* YZr2N3 [P-3m1]: r2SCAN resistivity at 300 K of a square wire 8 nm wide in r2SCAN, with any correction for spin-orbit coupling 29.6 μΩ cm, Drude lifetime of the electrons at 300 K in r2SCAN, with any correction for spin-orbit coupling 6.7 fs, phonon-limited resistivity at 77 K by Ziman's formula in r2SCAN, with any correction for spin-orbit coupling 1.51 μΩ cm, plasma energy in r2SCAN, with any correction for spin-orbit coupling 6.20 eV, rise of the phonon-limited resistivity with temperature at 300 K in r2SCAN, with any correction for spin-orbit coupling 0.441 % per K, ratio of the highest to the lowest resistivity by direction 1.17
* HfMnCo4 [No. 216], (110) slab: r2SCAN surface energy 2.57 J/m²
* YNiGa4 [No. 63], spin-orbit: if heavy: r2SCAN phonon-limited resistivity at 300 K along the best direction in r2SCAN, with any correction for spin-orbit coupling 16.05 μΩ cm, ratio of the highest to the lowest resistivity by direction in r2SCAN, with any correction for spin-orbit coupling 2.24, phonon-limited resistivity at 77 K by Ziman's formula in r2SCAN, with any correction for spin-orbit coupling 3.91 μΩ cm, rise of the phonon-limited resistivity with temperature at 300 K 0.354 % per K, Drude lifetime of the electrons at 300 K in r2SCAN, with any correction for spin-orbit coupling 9.7 fs, plasma energy in r2SCAN, with any correction for spin-orbit coupling 4.81 eV
* wurtz-stannite Cu2MgSiS4: Boltzmann equation in r²SCAN share of the lattice thermal conductivity that is tunnelling between modes at 300 K by the Boltzmann equation in r2SCAN 4.00 %, ratio of the best direction's lattice thermal conductivity to the worst's at 300 K by the Boltzmann equation in r2SCAN 1.28, lattice thermal conductivity in its worst direction at 300 K by the Boltzmann equation in r2SCAN 4.15 W/(m K), mean width of the phonons, as a share of their frequency, at 300 K by the Boltzmann equation in r2SCAN 2.70 %, mean lattice thermal conductivity in r2SCAN at 300 K 4.8 W/(m K)